First-principles data

RPBE on rescaled r²SCAN geometries run on Pd₂Al₃ [P3̄m1], freestanding [21̄1̄0]-oriented nanowire, 0.76 nm in diameter,, 12 atoms/cell, cell formula Al₇Pd₅ (remark: this method missed its lab check on elements' work functions; partly reconstructed from the ideal cut) finished: workfunction ϕ = 4.16 eV
RPBE//r²SCAN+rVV10 run on F/W(100) with 30.0 F atoms nm⁻² adsorbed on the originally clean surface, lateral cell area of 0.80 nm² (remark: a rebuilt layer, which a real surface needn't reach; r2SCAN+rVV10 missed its lab check on level shifts; r2SCAN+rVV10's magnetism here may be an artefact) finished: electronic work function = 5.26 eV, work function change upon surface modification = 1.09 eV
r²SCAN+rVV10 run on F/Rh(111) with 4.0 F atoms nm⁻² adsorbed on the originally clean surface, lateral cell area of 0.75 nm² (remark: r2SCAN+rVV10's magnetism here may be an artefact; this method missed its lab check on level shifts) finished: electronic work function = 5.90 eV, work function change upon surface modification = 0.66 eV
DFT (r2SCAN) run on tantalum carbide [Fm3̄m], freestanding 0.67-nm-thick (100)-oriented thin film, 3-layer slab (remark: this method missed its lab check on elements' work functions) finished: workfunction ϕ = 3.41 eV
DFT (r2SCAN) run on WC [P-6m2], free-standing 0.71 nm thick (0001) film, 5 atomic layers, both faces W-terminated, with 6.8 F atoms/nm² adsorbed in an ordered layer on the top face (remark: this method missed its lab check on elements' work functions) finished: mean work function φ (upper and lower surfaces) = 4.52 eV
r²SCAN+rVV10 run on O/Ir(111) with 3.9 O atoms nm⁻² adsorbed on the originally clean surface, lateral cell area of 0.76 nm² (remark: this method missed its lab check on level shifts) finished: electronic work function = 5.98 eV, work function change upon surface modification = 0.33 eV
PBEsol on rescaled r²SCAN geometries run on titanium [P6₃/mmc], freestanding [21̄1̄0]-oriented nanowire, 1.03 nm in diameter,, 14 atoms per unit cell (remark: this method missed its lab check on elements' work functions) finished: workfunction ϕ = 3.80 eV
RPBE on rescaled r²SCAN geometries run on Mo₃Al [Pm3̄n], freestanding 1.18-nm-thick (100)-oriented thin film, 9-atomic-layer film, mixed Al–Mo termination at each surface (remark: this method missed its lab check on elements' work functions) finished: workfunction ϕ = 4.48 eV
rev-vdW-DF2 run on adsorbed phosphorus atoms on the Al/Cu-terminated η2-CuAl(001) surface, indexed with b < c < a, simulation cell of 1.23 nm² in the surface plane (remark: the surface itself rearranges) finished: Φ(θ = 6.5 nm⁻²) = 5.10 eV, mean Bader charge per adsorbate at 6.5 per nm² = -1.29 e
rev-vdW-DF2//r²SCAN+rVV10 run on O/Au(111) with 10.3 O atoms nm⁻² adsorbed on the originally clean surface, lateral cell area of 0.87 nm² (remark: a rebuilt layer, which a real surface needn't reach; r2SCAN+rVV10 missed its lab check on level shifts) finished: electronic work function = 5.98 eV, work function change upon surface modification = 0.54 eV
RPBE on rescaled r²SCAN geometries run on Ru₂Al₃ [I4/mmm], freestanding [110]-oriented nanowire, 1.09 nm in diameter,, 30 atoms/cell, cell formula Al₁₈Ru₁₂ (remark: this method missed its lab check on elements' work functions) finished: workfunction ϕ = 4.02 eV
rev-vdW-DF2//r²SCAN+rVV10 run on initially unpassivated ZrN(100) with sulfur adsorbed to an areal density of 9.5 atoms/nm², lateral cell area of 0.84 nm² (remark: a rebuilt layer, which a real surface needn't reach; the slab may be too thin) finished: electronic work function = 6.35 eV, work function change upon surface modification = 3.63 eV